compound & system & method & WBI(Zr–O_leaving) & leaving O atom charge (IAO) [e] \\
\hline
transition state for hydrolysis of the Zr-O bond of the Zr(OH)$_3$-OZr(OH)$_3$ cluster model of ZrO$_2$ in water & 3 further explicit waters, in pure water, hydrolysis; at this point: Zr-O breaks & ωB97M-V/SMD//B3LYP-D4 & 0.10 & -0.69 \\